Calculated properties

* GdLuO₃ (Pnma, #62): HSE06 calculated lowest direct bandgap 6.08 eV
* Mg₃TeS₂ (Cmc2₁, #36): r2SCAN r2SCAN high-frequency relative permittivity 4.31
* NaGaH8 (I-4): r2SCAN calculated VBM–CBM gap 6.13 eV
* Rb₂Sr(SeO₄)₂ (R3̄m, #166): r2SCAN cell volume per atom 16.2 A^3/atom